indium gallium zinc oxide InGaZnO4 (P2/m), Li_Zn defect, Ga and Zn ordered in rows, charge +1, spin 1, about C1 symmetry, nucleus: Ga with 5 O at 1.87 to 2.13 Å, 1.91 Å from the atom with the most spin; PBEsol on HSE06 geometries; quadrupole coupling eQVzz/h of ⁶⁹Ga -10.1 MHz; net spin on the atom (in its Voronoi cell) -0.007 electrons
a-SiO2 slab with 4.1 surface OH per nm², reaction O-H* + Mo(cht)(CO)3 → O-Mo(CO)3(cht·H)* (Mo(cht)(CO)3 = tricarbonyl(cycloheptatriene)molybdenum) at a full inhibitor layer of (dimethylamino)trimethylsilane (bound by SiMe3(NMe2) + H* → SiC3H9* + C2H7N; 2.8 per nm²), less one molecule per cell,, at a gas pressure of 10 Pa, in a 1.45 nm² simulation cell; transition-state theory on rev-vdW-DF2//r²SCAN+rVV10 (remark: not checked against measurements; from a constrained structure, not a true saddle; one patch of a glass that a learned potential made; the product can fall back, so it assumes a further step that takes 1 s; the slab has a lower form; with estimated vibrations); log10 of the net rate per site in s⁻¹, ignoring competing reactions (150 °C) -15.7; log10 of the net rate per site in s⁻¹, ignoring competing reactions (250 °C) -15.4; log10 of the net rate per site in s⁻¹, ignoring competing reactions (350 °C) -15.2